First-principles data

1. rhombohedral V₄TiC₅ (R-3m, No. 166): GGA-PBEsol DOS within ~0.2 eV of EF 0.388 states/eV per atom
2. orthorhombic palladium monosilicide, uniaxial strain ∥ [010]: +2.25%: HSE12s DOS within ~0.2 eV of EF 0.189 states/eV per atom
3. tetragonal La₂Ni₄CuSi₃ (P-4m2, No. 115): LAK DOS within ~0.2 eV of EF 0.644 states/eV per atom
4. W2Mo2CrC5 (Amm2): r2SCAN-L DOS within ~0.2 eV of EF 0.207 states/eV per atom
5. tetragonal MoRu₈ (I4/mmm, No. 139): HISS DOS within ~0.2 eV of EF 0.803 states/eV per atom
6. monoclinic HfV₅ (P2/m, No. 10), at the lattice parameters of TiV₅: GGA-PBEsol DOS within ~0.2 eV of EF 1.630 states/eV per atom
7. trigonal Zr₃S₃Se₂Te (P3m1, No. 156), biaxial ε∥ = -0.8%, (0001) plane: vdW-DF-C09 DOS within ~0.2 eV of EF 0.201 states/eV per atom
8. orthorhombic Pd₂FeCo (Imm2, No. 44): HSE DOS within ~0.2 eV of EF 0.449 states/eV per atom, spin polarization ratio near the Fermi energy -51.94 %, largest single-site spin moment (m_max) 3.486 Bohr magnetons
9. tetragonal CdCuO₂ (I-42d, No. 122): GGA-PBEsol DOS within ~0.2 eV of EF 0.533 states/eV per atom, spin polarization ratio near the Fermi energy -41.36 %, largest single-site spin moment (m_max) 0.538 Bohr magnetons
10. tetragonal LiZrPdIn (P4/nmm, No. 129): DFT-LDA DOS within ~0.2 eV of EF 0.392 states/eV per atom
11. tetragonal La₃Au₂ (I4/mmm, No. 139): HSE DOS within ~0.2 eV of EF 0.817 states/eV per atom
12. ζ′-Au₅Sn: PBEsol+D3 DOS within ~0.2 eV of EF 0.279 states/eV per atom
13. tetragonal Ca₂MgAg₄Al₃ (P-4m2, No. 115): PBEsol+SOC DOS within ~0.2 eV of EF 0.469 states/eV per atom
14. tetragonal NiCo₂Ge₂ (P4/mbm, No. 127): LAK DOS within ~0.2 eV of EF 0.675 states/eV per atom
15. trigonal manganese disulfide (P-3m1, No. 164), biaxial ε∥ = +2.4%, (0001) plane: rev-vdW-DF2+SOC DOS within ~0.2 eV of EF 0.463 states/eV per atom, largest single-site spin moment (m_max) 2.830 Bohr magnetons, maximum on-site orbital magnetic moment (absolute value) 0.002 Bohr magnetons [observed: unstrained MnS2 (Pa-3): ordered moment 5 μB (for Mn, 4.2 K)]
16. hcp cadmium, at 4.5 gigapascals: optB88-vdW DOS within ~0.2 eV of EF 0.284 states/eV per atom